HSE06 on r²SCAN geometries run on amorphous InGaZnO4 with a low mass density of 5.24 g cm⁻³, O atom (neighbours Ga at 1.91 Å (which has 4 O), Zn at 2.04 Å (4 O), In at 2.19 Å (6 O), In at 2.34 Å (4 O); 2.81 Å from the defect) at an O vacancy (charge +1; the missing O was bonded to 1 In, 1 Ga and 2 Zn; nearest metals In at 1.9 Å, Zn at 2.3 Å, Zn at 2.4 Å, Ga at 2.7 Å and Zn at 3.6 Å) (remark: a learned potential made the glass; this form is never the stable one in HSE06) finished: l = 0 component of the spin population in the atom's PAW augmentation sphere = 0.012 electrons, l = 1 projected spin population in the atom's PAW augmentation sphere = 0.044 electrons